At the GGA-PBEsol level, Ti substituting for Si at the Σ3 (112)[1-10] symmetric tilt grain boundary in fluorite CoSi2 (0.96 solute atoms per nm²) (remark: not checked against measurements) shows a segregation energy from the same sort of site in bulk CoSi2 (negative if bound) (most stable site) of -0.63 eV.